Calculated properties

Formula & Case & Theory & Remark & Result \\
\hline
bare (001) surface of C54-TiSi2 & surface Si atom (bonded to 3 Si and 4 Ti, and to Al of the adsorbate; 0.4 Å below the adsorbate-free surface's top heavy atom) beside intact adsorbed AlCl3, coverage 0.64 per nm² & PBEsol ΔSCF on r²SCAN+rVV10 geometries & its lab check passed, but had no case like this; the thin slab distorts; the surface is metastable, as it has a lower form; at best metastable, as a reacted form is lower; a bond of the surface opens & core-level Si 2p3/2 binding energy (from the Fermi level, calibrated to one measured line) 99.14 eV; core-level Si 2p3/2 binding-energy shift (relative to the substrate's own line) -0.02 eV \\
bare Si(100), with buckled dimers (p(2×2)) & surface Si atom (bonded to 3 Si, and to C of the adsorbate; 0.4 Å below the adsorbate-free surface's top heavy atom) beside intact adsorbed hexafluoroacetylacetone (enol), coverage 0.85 per nm² & r²SCAN ΔSCF on r²SCAN+rVV10 geometries & its lab check passed, but had no case like this & core-level Si 2p3/2 binding energy (from the vacuum level of the adsorbate-free surface, calibrated to one measured line) 104.57 eV; core-level Si 2p3/2 binding-energy shift (relative to the substrate's own line) 0.33 eV; initial-state part of the Si 2p3/2 shift (relative to the substrate's own line) 0.15 eV; final-state (screening) part of the Si 2p3/2 shift (relative to the substrate's own line) 0.18 eV \\
hydroxyl-covered anatase TiO2(001) with a terminal OH density of 4.7 × 10¹⁴ cm⁻² & Si atom (in C3H9Si; bonded to 3 C, and to O of the surface) of the adsorbed product of the step O-H* + SiMe3(NMe2) → O-SiMe3* + HNMe2, coverage 0.78 per nm² & r²SCAN ΔSCF on r²SCAN+rVV10 geometries & its lab check passed, but had no case like this; the real surface's full reconstruction is left out; the product may have lower forms & core-level Si 2p3/2 binding energy (from the vacuum level of the adsorbate-free surface, calibrated to one measured line) 105.96 eV \\
bare Pnma-NiSi(010) (shortest cell edge along b) & surface Si atom (bonded to H, 4 Ni and Si; 0.1 Å above the adsorbate-free surface's top heavy atom; one of 2 alike) beside reacted AlH3(NMe3) (split into C3H11AlN (on Ni and Si) and H (on Si)), coverage 0.89 per nm² & RPBE ΔSCF on r²SCAN+rVV10 geometries & its lab check passed, but had no case like this; the thin slab distorts; the surface is metastable, as it has a lower form; other products may be lower & core-level Si 2p3/2 binding energy (from the Fermi level, calibrated to one measured line) 99.51 eV; core-level Si 2p3/2 binding-energy shift (relative to the substrate's own line) -0.17 eV \\
bare CoSi2(111) slab whose topmost trilayer is Si–Co–Si & surface Si atom (bonded to 3 Co and 3 Si, and to Al of the adsorbate; level with the adsorbate-free surface's top heavy atom) beside intact adsorbed AlEt3, coverage 0.91 per nm² & RPBE ΔSCF on r²SCAN+rVV10 geometries & its lab check passed, but had no case like this; at best metastable, as a reacted form is lower & core-level Si 2p3/2 binding energy (from the Fermi level, calibrated to one measured line) 98.86 eV; core-level Si 2p3/2 binding-energy shift (relative to the substrate's own line) -0.63 eV \\
bare β-Si3N4 (0001) surface & surface Si atom (bonded to 3 N, and to Cl of the adsorbate; 0.4 Å below the adsorbate-free surface's top heavy atom) beside intact adsorbed SiCl4, coverage 0.67 per nm² & PBEsol ΔSCF on r²SCAN+rVV10 geometries & its lab check passed, but had no case like this; the surface is metastable, as it has a lower form; at best metastable, as a reacted form is lower & core-level Si 2p3/2 binding energy (from the vacuum level of the adsorbate-free surface, calibrated to one measured line) 108.08 eV; core-level Si 2p3/2 binding-energy shift (relative to the substrate's own line) 1.36 eV \\
hydroxylated m-HfO2(-111) with terminal and bridging OH coverages of 2.3 and 2.3 nm⁻² & Si atom (bonded to 3 O and C, and to O of the surface) of intact adsorbed (3-aminopropyl)triethoxysilane, coverage 0.76 per nm² & r²SCAN ΔSCF on r²SCAN+rVV10 geometries & its lab check passed, but had no case like this; partly dissociated, with a bond stretched by over 18%; a bond of the surface opens & core-level Si 2p3/2 binding energy (from the vacuum level of the adsorbate-free surface, calibrated to one measured line) 106.70 eV \\
pristine MgO(100) & Si atom (in C3H9Si; bonded to 3 C, and to O of the surface) of the adsorbed product of the step SiMe3(NMe2) → SiMe3* + NMe2*, coverage 0.71 per nm² & r²SCAN ΔSCF on r²SCAN+rVV10 geometries & its lab check passed, but had no case like this; the product may have lower forms & core-level Si 2p3/2 binding energy (from the vacuum level of the adsorbate-free surface, calibrated to one measured line) 105.33 eV \\
(101)-oriented α-cristobalite SiO2 with 4.9 × 10¹⁴ surface Cl atoms/cm² & surface Si atom (bonded to 4 O; 2.9 Å below the surface's top heavy atom; one of 4 alike) & HSE06 ΔSCF on r²SCAN+rVV10 geometries & its lab check passed, but had no case like this & core-level Si 2p3/2 binding energy (from the vacuum level, calibrated to one measured line) 109.13 eV \\
gaseous silicon tetrachloride (SiCl4) & Si atom (bonded to 4 Cl), isolated molecule & RPBE ΔSCF on r²SCAN+rVV10 geometries & - & core-level Si 2p3/2 binding energy (from the vacuum level, calibrated to one measured line) 109.91 eV; core-level Si 2p3/2 binding-energy shift (relative to Si bonded to 4 H in gaseous SiH4) 2.81 eV \\
gaseous dichlorosilane (SiH2Cl2) & Si atom (bonded to 2 H and 2 Cl), isolated molecule & r²SCAN ΔSCF on r²SCAN+rVV10 geometries & - & core-level Si 2p3/2 binding energy (from the vacuum level, calibrated to one measured line) 108.85 eV; core-level Si 2p3/2 binding-energy shift (relative to Si bonded to 4 H in gaseous SiH4) 1.75 eV; initial-state part of the Si 2p3/2 shift (relative to Si bonded to 4 H in gaseous SiH4) 2.07 eV; final-state (screening) part of the Si 2p3/2 shift (relative to Si bonded to 4 H in gaseous SiH4) -0.32 eV \\
Mo(110), with half a layer of O in threefold hollows (2×1) & Si atom (in Cl4Si2; bonded to 2 Cl and Si, and to O of the surface; one of 2 alike) of reacted Si2Cl6 (split into Cl4Si2 (on O) and 2 × Cl (on Mo)), coverage 0.89 per nm² & RPBE ΔSCF on r²SCAN+rVV10 geometries & its lab check passed, but had no case like this; other products may be lower & core-level Si 2p3/2 binding energy (from the Fermi level, calibrated to one measured line) 102.44 eV \\
Ru(0001) with a quarter monolayer of atomic oxygen adsorbed at hcp hollows in a (2×2) arrangement & Si atom (bonded to 3 H and N; Si-N 1.78 Å) of intact adsorbed trisilylamine, coverage 0.99 per nm² & RPBE ΔSCF on r²SCAN+rVV10 geometries & its lab check passed, but had no case like this; at best metastable, as a reacted form is lower & core-level Si 2p3/2 binding energy (from the Fermi level, calibrated to one measured line) 101.08 eV \\
gaseous tetrakis(isocyanato)silane (Si(NCO)4) & Si atom (bonded to 4 N), isolated molecule & r²SCAN ΔSCF on r²SCAN+rVV10 geometries & - & core-level Si 2p3/2 binding energy (from the vacuum level, calibrated to one measured line) 109.83 eV; core-level Si 2p3/2 binding-energy shift (relative to Si bonded to 4 H in gaseous SiH4) 2.73 eV; initial-state part of the Si 2p3/2 shift (relative to Si bonded to 4 H in gaseous SiH4) 3.10 eV; final-state (screening) part of the Si 2p3/2 shift (relative to Si bonded to 4 H in gaseous SiH4) -0.37 eV \\
bare amorphous InGaZnO4 substrate & Si atom (in SiH3; bonded to 3 H, and to O of the surface; one of 2 alike) of reacted Si2H6 (split into H3OSi (with O from the slab, with no bond to the surface) and SiH3 (on O)), coverage 0.86 per nm² & HSE06 ΔSCF on r²SCAN+rVV10 geometries & its lab check passed, but had no case like this; one small patch, and a learned potential made the glass; other products may be lower & core-level Si 2p3/2 binding energy (from the vacuum level of the adsorbate-free surface, calibrated to one measured line) 107.10 eV \\